{"compound": "gas-phase dissociative ionization e⁻ + GeMe3(tBu) → GeMe2(tBu) + CH3⁺ + 2 e⁻", "method": "PBE0-D3(BJ)//ωB97X-D3(BJ)", "remark": "not checked against measurements", "thermochemical threshold energy at 0 K [eV]": 13.32}
{"compound": "the gas-phase dissociative ionization e⁻ + ZnH(CF3) → ZnH + CF3⁺ + 2 e⁻", "method": "ωB97M-V//ωB97X-D3(BJ)", "remark": "not checked against measurements", "thermochemical threshold energy at 0 K [eV]": 12.13}